HSE predicts that Heusler HfPd2Sn (under biaxial strain of +0.8% in the (001) plane) has a lowest zone-center optical phonon frequency (negative if imaginary) of 93.21 cm-1.
GGA-PBEsol gives ordered Hg0.25Mg0.75Se0.75Te0.25 [P3m1] (under biaxial strain of +1.2% in the (11-20) plane) a lowest zone-center optical phonon frequency (negative if imaginary) of 22.92 cm-1.
BEEF-vdW predicts that Ra2YPO6 [Fm-3m] has a lowest zone-center optical phonon frequency (negative if imaginary) of 108.5 cm-1.
r²SCAN gives Sc2O2Se [P-3m1] (under uniaxial strain of -3% in the [0001] direction, other dimensions fixed) a lowest zone-center optical phonon frequency (negative if imaginary) of 168.9 cm-1.
r²SCAN predicts that MnFe2Co3 [P4/mmm] (+1.2% biaxial strain in the (110) plane) has a lowest zone-center optical phonon frequency (negative if imaginary) of 148.9 cm-1.
PET-OMat-S (machine-learned potential) gives Ba4ZnAl [P4/mmm] a lowest zone-center optical phonon frequency (negative if imaginary) of 23.01 cm-1.
PET-OMat-S (machine-learned potential) predicts that Zr3AuAl3Si2 [P-62m] has a lowest zone-center optical phonon frequency (negative if imaginary) of 78.17 cm-1.
GGA-PBEsol predicts that CdLa3O [Pm-3m] (under uniaxial strain of +2% in the [110] direction, other dimensions fixed) has a lowest zone-center optical phonon frequency (negative if imaginary) of 67.19 cm-1.
GGA-PBEsol gives ordered Ga0.5Al0.5As0.5Sb0.5 [Pmc21] (+1% (100) biaxial strain, out-of-plane dimension fixed) a lowest zone-center optical phonon frequency (negative if imaginary) of 48.37 cm-1.
PET-OMAD-S+D3(BJ) (machine-learned potential) predicts that ordered W0.5Mo0.5Se2 [Cm] (external pressure of 2 GPa) has a lowest zone-center optical phonon frequency (negative if imaginary) of 105.8 cm-1.
r²SCAN predicts that ordered Cd0.2Zn0.8Se [R3m] (-2.25% (0001) biaxial strain, out-of-plane dimension fixed) has a lowest zone-center optical phonon frequency (negative if imaginary) of 28.11 cm-1.
MACE-MPA-0 (machine-learned potential) predicts that CdCuO2 [I-42d] has a lowest zone-center optical phonon frequency (negative if imaginary) of 78.08 cm-1.
r²SCAN gives Pt4Sb [I4/m] a lowest zone-center optical phonon frequency (negative if imaginary) of 63.42 cm-1.
GGA-PBEsol predicts that BaCaCuAl [R3m] has a lowest zone-center optical phonon frequency (negative if imaginary) of 66.79 cm-1, an ab-plane electron-phonon resistivity at 300 K of 61.27 uOhm cm, an e-ph resistivity at 300 K (I ∥ c) of 79.05 uOhm cm, a λ of 0.492 and an electron mean free path at 300 K of 4.362 nm.
GGA-PBEsol predicts that PtNi5 [P-6m2] has a lowest zone-center optical phonon frequency (negative if imaginary) of 53.70 cm-1.
N12 predicts that In4NP2Bi [Pmm2] (remark: doubtful: differences from other cells or methods may come from unequal k-meshes, smearings or other settings) has a lowest zone-center optical phonon frequency (negative if imaginary) of 25.22 cm-1.
SevenNet-0 (machine-learned potential) predicts that PdNiAuIn [Pmmm] (-3% (001) biaxial strain, out-of-plane dimension fixed) (remark: doubtful: it relaxed to a cell whose proportions differ from the given one's by over 8%) has a lowest zone-center optical phonon frequency (negative if imaginary) of 58.38 cm-1.
HSE gives LaY2In3 [P4/mmm] a lowest zone-center optical phonon frequency (negative if imaginary) of 68.38 cm-1.
GGA-PBEsol predicts that ordered Rb0.5K1.5N2F [Cm] (external pressure of 5 GPa) has a lowest zone-center optical phonon frequency (negative if imaginary) of 84.20 cm-1.
PET-OMAD-S+D3(BJ) (machine-learned potential) predicts that reidite (ZrSiO4) [I41/a] (+2.4% (001) biaxial strain, out-of-plane dimension fixed) has a lowest zone-center optical phonon frequency (negative if imaginary) of 185.4 cm-1.
GGA-PBEsol gives ordered LiBa0.5Ca0.5As [P-3m1] (fixed Li2BaCaP2 cell) a lowest zone-center optical phonon frequency (negative if imaginary) of 82.48 cm-1.
HSE gives Heusler MnRh2Si a lowest zone-center optical phonon frequency (negative if imaginary) of 202.8 cm-1.
BLYP gives RbKNaAs [P63mc] a lowest zone-center optical phonon frequency (negative if imaginary) of 39.44 cm-1.
GGA-PBEsol gives ordered Cd0.6Zn0.4Te [R3m] a lowest zone-center optical phonon frequency (negative if imaginary) of 22.25 cm-1.
SevenNet-0 (machine-learned potential) gives Ca2Ga4SO7 [R3m] a lowest zone-center optical phonon frequency (negative if imaginary) of -50.22 cm-1.
PET-OMAD-S (machine-learned potential) predicts that Sc6GaN7 [I4/mmm] has a lowest zone-center optical phonon frequency (negative if imaginary) of 35.57 cm-1.
MACE-MPA-0 (machine-learned potential) predicts that Zr3IrCu2Zn3 [P-62m] has a lowest zone-center optical phonon frequency (negative if imaginary) of 71.79 cm-1.
GGA-PBEsol predicts that ordered In0.25Al0.75Sb [I-42m] has a lowest zone-center optical phonon frequency (negative if imaginary) of 52.33 cm-1, a directionally averaged lattice thermal conductivity κL at 300 K of 16.30 W/mK, a lattice contribution to the thermal conductivity normal to the c axis at 300 K of 16.88 W/mK, a lattice thermal conductivity κL along c at 300 K of 15.14 W/mK and an orientation-averaged phonon thermal conductivity at 300 K for isotopically pure material of 16.43 W/mK.
r²SCAN gives ordered Ga0.75Al0.25P0.5As0.5 [R3m] (under biaxial strain of +1% in the (11-20) plane) a lowest zone-center optical phonon frequency (negative if imaginary) of 58.70 cm-1, an orientationally averaged electronic relative permittivity εr,∞ of 9.732 and an isotropically averaged refractive index n(λ → ∞) of 3.120.
MACE-MPA-0 (machine-learned potential) gives Sc3Cu2Zn [P4/mmm] (-0.5% uniaxial strain along [110]) a lowest zone-center optical phonon frequency (negative if imaginary) of 89.83 cm-1.
GGA-PBEsol predicts that Ga4AlAs3N2 [C2] has a lowest zone-center optical phonon frequency (negative if imaginary) of 99.93 cm-1.
SevenNet-0 (machine-learned potential) gives Cd4SSeTe2 [Cm] a lowest zone-center optical phonon frequency (negative if imaginary) of 29.23 cm-1.